crystal  symmetry  theory  remark  formation energy [eV/atom]
HgCd2SeTe2  #156  PET-OMat-S (machine-learned potential)  -  -0.4
MoTi2Mg  #123  WC  doubtful: it includes the strain energy of another functional's geometry  0.0
PbZnTe2  R3m  SCAN  doubtful: it includes the strain energy of another functional's geometry  -0.3
Pd5Sc4Y  #123  PET-OMAD-S (machine-learned potential)  -  -0.9